Simulation summary

A Cl atom (no bond to the surface; accepting 2 H bonds from O) of reacted Si(nPr)Cl3 (split into C3H7Cl2Si (on O) and Cl (with no bond to the surface)) on amorphous Al2O3 with 7.2 OH per nm² (coverage 0.90 per nm²) was studied in HSE06 ΔSCF on r2SCAN+rVV10 geometries (remark: its lab check passed, but had no case like this; one small patch, and a learned potential made the glass; the surface is metastable, as it has a lower form; other products may be lower), where its Cl 2p3/2 binding energy (referenced to the vacuum level of the adsorbate-free surface, calibrated to one measured line) equals 202.86 eV.
the aqueous cleavage of the Si-C bond of Si(OH)3-CH2SiH3 (a cluster model of SiC or SiCO) by acid hydrolysis with H3O⁺ (1 further explicit water, etchant at 1 mol/L, dissociative path) was studied in r2SCAN-D4/SMD//B3LYP-D4 (remark: this method missed its lab check; the change with temperature is unreliable; with so few waters the separated reactants lie too high, so the etchant seems too reactive), where its log10 of the Eyring rate constant per bond (s⁻¹) at 80 °C and 1 M etchant equals -9.1 and its log10 of the Eyring rate constant per bond (s⁻¹) at 160 °C and 1 M etchant equals -6.5.
an atomic N overlayer on Si-terminated RhSi(011) in the MnP structure, with axes b < a < c (slab area 1.58 × 10⁻¹⁴ cm² per cell) was studied in optB88-vdW//rev-vdW-DF2 (remark: not checked against measurements; the surface itself rearranges; lies above a mixture of thinner and denser layers in rev-vdW-DF2), where its ΔEf per adsorbate at 2.5 nm^-2 vs. N2(g), mean equals 0.54 eV and its ΔEf per adsorbate at 5.1 nm^-2 vs. N2(g), mean equals 0.52 eV.
gaseous IrCl2(OH)⁺ (doublet, cation of: dichloro(hydroxo)iridium) was studied in B2GP-PLYP-D3(BJ)//ωB97X-D3(BJ), where its relative electronic energy of the quartet state (doublet = 0) equals 0.46 eV.
A Si dangling bond (backed by three Si, a centre of the Pb family) near the interface of model 2 of the SiO2/Si(110) interface (1.2 Å deep in Si, measured from interface 1) was studied in r²SCAN (remark: one site in one model; the same calculation in HSE06 failed its lab check), where its effective correlation energy U (negative for negative-U behavior), charge state 0 equals 0.86 eV.
wurtzite AlN with Ca on 4.17% of the cation sites and Si on 4.17% of the cation sites (stress-free, one quasi-random Al44Ca2Si2N48 cell) was studied in HSE06 on r2SCAN+rVV10 geometries (remark: this method missed its lab check), where its theoretical band-gap energy (counting any defect levels) equals 4.97 eV.
Within optB88-vdW//rev-vdW-DF2, cyclo[CH(SiI)CHCHCHCH]* ⟶ (Cp)* + SiI* on NiSi2(111) with Si termination (remark: not checked against measurements) is found to have a reaction energy for separately adsorbed reactants and products of 0.18 eV.
Within r2SCAN ΔSCF on r2SCAN+rVV10 geometries, a Cl atom (in Cl3Mo; bonded to Mo, and to Ru of the surface; Cl-Mo 2.36 Å, Cl-surface Ru 2.57 Å) of the adsorbed product of the step MoCl4* → MoCl3* + Cl* (earlier: MoCl5 dissociates at its bond to Cl) on clean Ru(0001) (adsorbed at a surface density of 0.99 × 10¹⁴ per cm²) (remark: not checked against measurements; the product may have lower forms) is found to have a Cl 2p3/2 core-electron binding energy shift (ΔCEBE) relative to Cl bound to H in an isolated HCl molecule once the adsorbate-free substrate's work function is added of -3.59 eV, an initial-state contribution to the Cl 2p3/2 core-level shift relative to Cl bonded to H in gas-phase HCl, with the work function of the adsorbate-free surface added of 0.71 eV and a Cl 2p3/2 BE shift due to final-state effects, referenced to Cl bound to H in HCl vapor (WF of the adsorbate-free surface added to the BE) of -4.30 eV.